First-principles data

Crystal & Symmetry & System & Method & Remark & Result \\
\hline
W-substituted rutile GeO$_2$ (P42/mnm) ([W] = 7.5×10²⁰ cm⁻³, 2.08% of Ge sites) & - & neutral dopants in periodic images, cell of undoped host at r2SCAN, D$_{2h}$, no SOC & r2SCAN & not checked against measurements; another form is close in energy, and other methods may prefer it; dopant states pin the Fermi level, so the carrier count is an estimate & computed mean energy of the majority-spin W d level in the gap (above the valence band edge) 1.65 eV; computed bottom of the majority-spin W d level in the gap (above the valence band edge) 1.64 eV; computed top of the majority-spin W d level in the gap (above the valence band edge) 1.65 eV; filling of the majority-spin W d level in the gap 100 %; share on W of the majority-spin W d level in the gap 78 % \\
diffusion of the pair of substitutional O and a vacancy on N sites along the Σ5 (001) twist grain boundary in rock-salt TiN & - & - & RPBE & not checked against measurements & migration barrier (along [310]) 2.48 eV; migration barrier (along [-130]) 2.48 eV; migration barrier in the easiest direction minus the bulk's -0.53 eV; migration barrier in the easiest direction minus the bulk's, plus the segregation energy -2.15 eV \\
cubic yttrium oxide & Ia$\bar{3}$ & complex of Al replacing Y and Ge replacing Y, charge 0, spin 1/2, on the Y site with 6 O at a mean 2.28 Å and the Y site with 6 O at a mean 2.28 Å, about C1 symmetry, nucleus: O with 1 Ge at 1.89 Å and 3 Y at 2.37 to 2.47 Å, 1.89 Å from the atom with the most spin & r2SCAN on HSE06 geometries & this charge is never the stable one & quadrupole coupling eQVzz/h of ¹⁷O -4.89 MHz; net spin on the atom (in its Voronoi cell) 0.103 electrons \\
o-HfO$_2$ (Pca21) with 6.25 cation % Sr filled layer by layer into adjacent cation planes stacked along [001] and compensating vacancies at 3.12% of the O positions & - & stress-free Hf$_{30}$Sr$_2$O$_{62}$ supercell, uniform polarization switching through the Pbcm phase, oxygen passing through the cation planes & r2SCAN+rVV10 & - & mean travel of the anions relative to the cations 0.641 Å; effective charge of an anion over its travel -2.02 e \\
a-GaZnO (Ga:Zn = 2:1) & - & Ga atom (bonded to 5 O; to 4 O without the defect; 3.39 Å from the defect) at an O vacancy (charge +2; the missing O was bonded to 2 Ga and 1 Zn; nearest metals Zn at 2.2 Å, Ga at 2.9 Å, Ga at 3.4 Å, Ga at 3.4 Å and Zn at 3.4 Å) & LAK on r2SCAN geometries & such values missed their lab check; a learned potential made the glass; includes a lasting rearrangement of the glass & quadrupole coupling C_Q of ⁷¹Ga 28.0 MHz \\
Ge monovacancy near the interface between GeO$_2$ and Ge(001) & - & site with 1 Ge and 3 O neighbors in amorphous GeO$_2$, 0.1 Å away from interface 2 & HSE06 & one site in one model; the defect moves or rebonds away from this site; includes a wider rearrangement of the stack; the carrier is trapped on other atoms nearby; not converged with the cell's size; this method missed its lab check & effective correlation energy U (charge 0) 3.00 eV \\
H⁺ release from [Ti(NH$_3$)(H$_2$O)$_5$]³⁺ to form [Ti(NH$_3$)(OH)(H$_2$O)$_4$]²⁺ in aqueous solution & - & - & ωB97M-V/C-PCM//B3LYP-D4 with no outer waters and a literature proton hydration energy & the same calculation in ωB97M-V/SMD missed its lab check & pKa at 25 °C -14.3 \\
amorphous InGaZnO$_4$ surface model (OH coverage = 6.9 nm⁻²) & - & band of the Ga-O stretch of O bonded to Ga and W (one mode per cell) at the reacting site before the step O-H* + O-WF5* → (O)2WF4* + HF (earlier: WF6 binds at O-H and loses F as HF), A$_{cell}$ = 1.2 nm² & rev-vdW-DF2 & such values missed their lab check in r2SCAN+rVV10; one small patch, and a learned potential made the glass; less sure, as it couples to atoms that were held & harmonic wavenumber 435 cm-1 \\
F$_2$ adsorbed on the clean Ni(111) surface & - & coverage 1.20 per nm², reacted: split into 2 × F (on Ni), 1 F-F bond opened & r2SCAN+rVV10 & this method missed its lab check & reactive adsorption energy from the gas (negative if exothermic) -6.88 eV \\
hydroxylated ($\bar{1}$11) surface of monoclinic HfO$_2$ with 2.3 terminal and 2.3 bridging OH groups per nm² & - & surface O atom (bonded to H and Hf, and to W of the adsorbate; accepting an H bond from O, donating an H bond to O; 0.2 Å above the adsorbate-free surface's top heavy atom) beside reacted W(NtBu)2(NMe2)2 (turned into C12H31N4OW (with OH from the slab, on Hf and O)), surface coverage 0.57 nm⁻² & HSE06 ΔSCF on r2SCAN+rVV10 geometries & its lab check passed, but had no case like this; other products may be lower & core-level O 1s binding energy (from the vacuum level of the adsorbate-free surface, calibrated to one measured line) 535.89 eV; core-level O 1s binding-energy shift (relative to the substrate's own line) 0.70 eV \\
hexagonal gallium nitride & - & complex of Be replacing Ga and a Ga vacancy defect, M$_{tot}$ = 1 μ_B at q = +1, M$_{tot}$ = 0 μ_B at q = 0, metastable state at q = 0 & DD-r2SCAN & the same atoms are lower as another defect & mass-weighted displacement ΔQ between the charge states (+1/0) 1.62 amu^½ Å; largest displacement of an atom between the charge states (+1/0) 0.12 Å \\
wurtzite aluminum nitride & P6$_3$mc & complex of Be replacing Al and a N vacancy defect, charge -1, spin 1/2, about Cs symmetry, nucleus: N with 4 Al at 1.86 to 1.94 Å, 4.78 Å from the atom with the most spin, mean of 2 alike & PBEsol on HSE06 geometries & - & isotropic ¹⁴N hyperfine coupling a 22.7 MHz; axial ¹⁴N hyperfine coupling b (A∥ = a + 2b) 1.79 MHz; net spin on the atom (in its Voronoi cell) 0.048 electrons \\
cubic diamond (carbon) & - & substitutional Fe dopant, charge +1, spin 1/2, about D2d symmetry, nucleus: C with 3 C at 1.51 Å and 1 Fe at 1.75 Å, 1.75 Å from the atom with the most spin, mean of 4 alike & r2SCAN on HSE06 geometries & - & net spin on the atom (in its Voronoi cell) -0.031 electrons \\
anatase titanium dioxide & - & Co replacing Ti, charge +2, spin 3/2, about C1 symmetry, nucleus: Ti with 6 O at 1.86 to 2.32 Å, 3.13 Å from the atom with the most spin & HSE06 & hardly checked against measurements for such a metal; a lower, rearranged state exists & isotropic ⁴⁷Ti hyperfine coupling a 0.98 MHz; axial ⁴⁷Ti hyperfine coupling b (A∥ = a + 2b) -0.08 MHz \\
Nb-O bond breaking by HF(aq) in Nb2O5 modeled as a NbO(OH)2-ONbO(OH)2 cluster & - & 3 extra explicit H2O, [etchant] = 1 M, incoming ligand coordinates to the metal first & LC-ωPBE-D3(BJ)/SMD//B3LYP-D4 & this method missed its lab check; the metal has fewer neighbors than in many solids, so may react far more easily than its film; the metal may hold too few waters; ωB97M-V's barriers on metals are below measured ones; forms with a further bridge, which can be much lower, were left out & Gibbs energy barrier at 25 °C (largest rise from the reactants or any minimum reached first) 33.5 kJ/mol; log10 of the Eyring rate per bond in s⁻¹ (25 °C, 1 mol/L of etchant) 6.9 \\
SiFN(CH$_3$)$_2$* → SiN(CH$_3$)$_2$* + F* on Si-terminated HfSi(210) (b < c < a) & - & - & harmonic transition-state theory on RPBE//rev-vdW-DF2 & - & log10 of the forward rate constant in s⁻¹ (200 °C) 6.0; log10 of the forward rate constant in s⁻¹ (300 °C) 7.3; log10 of the forward rate constant in s⁻¹ (400 °C) 8.1; log10 of the backward rate constant in s⁻¹ (300 °C, per site at unit coverages) 5.9 \\
a-In–Ga–Zn–O with cation ratio In:Ga:Zn = 2:1:3 & - & O atom (bonded to 2 Ga and 1 Zn; 3.76 Å from the defect) at an O vacancy holding two H (charge 0; as two H on metals; the missing O was bonded to 3 In and 1 Zn; nearest metals In at 2.0 Å, In at 2.1 Å, Zn at 2.5 Å, In at 2.6 Å and Zn at 3.2 Å) & r2SCAN & such values missed their lab check; a learned potential made the glass & quadrupole coupling C_Q of ¹⁷O 4.24 MHz; field-gradient asymmetry η 0.78 \\
unmodified copper (100) & - & ordered monolayer of the amine C6H7N (R-NH2 → RNH2*, R = phenyl), 4.51 molecules per square nanometre, with 2 in the computational cell & optB88-vdW on rev-vdW-DF2 geometries & this kind of calculation missed its lab check; such changes were mostly too negative; noisy by about 0.05 eV; not every molecule is bonded to the surface & change in work function on coating -1.27 eV \\
a-In–Ga–Zn–O with cation ratio In:Ga:Zn = 2:3:1 & - & Ga atom (bonded to 4 O at 1.84 to 1.92 Å) (the lower in coupling of 2 such), quenched sample no. 6, free of defects & r2SCAN with semicore states & such values missed their lab check; a learned potential made the glass & quadrupole coupling C_Q of ⁷¹Ga 21.7 MHz \\
protonolysis reaction TaBr$_4$I(g) + HI(g) → TaBr$_3$I$_2$(g) + HBr(g) & - & - & ωB97M-V//ωB97X-D3(BJ) & - & Eckart tunneling factor at the highest transition state (100 °C) 1.2; Eckart tunneling factor at the highest transition state (200 °C) 1.1; Eckart tunneling factor at the highest transition state (300 °C) 1.1; Eckart tunneling factor at the highest transition state (400 °C) 1.1 \\
4H-silicon carbide & - & S replacing Si, 4H polytype, charge -1, spin 1/2, on the quasi-cubic site of Si, about Cs symmetry, nucleus: S with 3 C at 1.87 to 1.92 Å, part of the defect, 1.91 Å from the atom with the most spin & HSE06 & the isotropic part lacks core polarization & principal ³³S hyperfine value (smallest in size) 694 MHz; principal ³³S hyperfine value (middle in size) 700 MHz; principal ³³S hyperfine value (largest in size) 729 MHz \\
Ge4SeS3 & P-1 & interstitial Li, an ordered alloy, with the pure elements as reservoirs & rev-vdW-DF2 with HSE06 band edges & a lower state may be missing; not checked against measurements & formation energy with Fermi level in mid gap -0.70 eV; most stable charge with Fermi level in mid gap 1 e \\
zinc blende gallium arsenide & F$\bar{4}$3m & Hf replacing Ga, neutral charge state, 1 unpaired electron, defect concentration 1 × 10²⁰ cm⁻³ & HSE06 (partly with r2SCAN force constants) + T-matrix and Boltzmann transport & the same calculation in r2SCAN missed its lab check; leaves out scattering by the defect's spin or reorientation; from a small supercell, whose images affect the defect strongly; the force constants are rough & mean phonon-defect scattering rate from the force-constant change alone (0.5 THz) 0.12 ns⁻¹; mean phonon-defect scattering rate from the force-constant change alone (1 THz) 2.2 ns⁻¹; mean phonon-defect scattering rate from the force-constant change alone (1.5 THz) 15 ns⁻¹; mean phonon-defect scattering rate from the force-constant change alone (2 THz) 61 ns⁻¹; mean phonon-defect scattering rate from the force-constant change alone (3 THz) 44 ns⁻¹; mean phonon-defect scattering rate from the force-constant change alone (4 THz) 3.4 ns⁻¹ \\
reaction (EtCp)* → cyclo[C(CHCH3)CHCHCHCH]* + H* on Ni/Si-terminated NiSi(010) (axes b < a < c) & - & - & harmonic transition-state theory on optB88-vdW//rev-vdW-DF2 & the same calculation in rev-vdW-DF2 missed its lab check on barriers & log10 of the forward rate constant in s⁻¹ (200 °C) 7.3; log10 of the forward rate constant in s⁻¹ (300 °C) 8.4; log10 of the forward rate constant in s⁻¹ (400 °C) 9.2; log10 of the backward rate constant in s⁻¹ (300 °C, per site at unit coverages) 3.6 \\
rhombohedral lanthanum aluminate & - & La vacancy defect, spin state with total moment 1 μB for defect charge -2 and 0 μB for defect charge -3 & r2SCAN & depends on the cell's size; such barriers missed their lab check, and real ones can be far lower & classical capture barrier from the configuration-coordinate curves (hole capture at charge -3) 0.00 eV; Marcus capture barrier (hole capture at charge -3) 0.00 eV \\
alpha-alumina & R$\bar{3}$c & complex of La replacing Al and an O vacancy defect, spin state with total moment 1 μB for defect charge +3 and 0 μB for defect charge +2 & HSE06 & such barriers missed their lab check, and real ones can be far lower & classical capture barrier from the configuration-coordinate curves (hole capture at charge +2) 0.25 eV \\
In interstitial in a-La$_2$Si$_2$O$_7$ & - & q = +2, E$_F$ = E$_g$/2 above the VBM, average of the lowest-energy sites of all cells & PBEsol on r2SCAN geometries & not checked against measurements; a learned potential made the glass & solution energy (against bulk In) 1.23 eV; solution energy (against a free In atom) -1.49 eV \\
C2H5SH(ads) on clean Re(0001) & - & undissociated, 0.95 molecules/nm² & r2SCAN+rVV10 & at best metastable, as a reacted form is lower in r2SCAN+rVV10 & deformation energy of the surface 0.16 eV; deformation energy of the adsorbate 0.03 eV; interaction energy of the deformed adsorbate and surface -2.09 eV; nonlocal dispersion term of the adsorption energy -0.43 eV \\
N transport along the Σ9 (221) symmetric [1$\bar{1}$0]-tilt grain boundary in face-centered cubic Ir & - & - & r2SCAN & this method missed its lab check & energy of the substitutional N above the most stable state of N there 0.35 eV; energy of the interstitial N above the most stable state of N there 0.00 eV \\
galena (lead sulfide) & - & Cd replacing Pb & r2SCAN+rVV10 & - & Bader charge of the Cd atom (defect charge 0) 1.00 e \\
initially bare Nb(110), after adsorbing 3.3 O per nm² & - & 0.92 nm² cell & r2SCAN+rVV10 & from a provisional projection & mean O-Nb ICOHP (added O bonded to 3 Nb) -4.47 eV; mean O-Nb bond order ICOBI (added O bonded to 3 Nb) 0.60 \\
reaction in water in which H$_2$O$_2$ oxidizes the Si–C bond of Si(OSiH$_3$)$_2$(OH)-CH$_3$ (a molecular model of an organosilicate low-k material) & - & stepwise oxidation mechanism, 3 additional explicit waters, etchant concentration 1 mol/L & ωB97M-V/SMD//B3LYP-D4 & this method missed its lab check; in ωB97M-V/SMD it lies below a neighboring minimum, so is no barrier from that side & Gibbs energy of the first transition state relative to the separated reactants (Si-O forms and 2 H transfers, 25 °C) 97.7 kJ/mol \\